Calculated properties

amorphous InGaZnO₄ quenched at 270 K/ps, Ga atom (bonded to 4 O; 2.26 Å from the defect) at interstitial H (charge -1; as a hydroxyl; nearest metals Ga at 2.3 Å, Ga at 2.3 Å, Zn at 2.4 Å, Zn at 2.5 Å and In at 3.2 Å); LAK on r2SCAN geometries (remark: such values missed their lab check; a learned potential made the glass; metals trap two of the electrons, and in HSE06 such forms are almost never as stable as charge +1; includes a lasting rearrangement of the glass; the sign means little, as η is near 1); nuclear quadrupole coupling constant C_Q of ⁷¹Ga: -17.4 MHz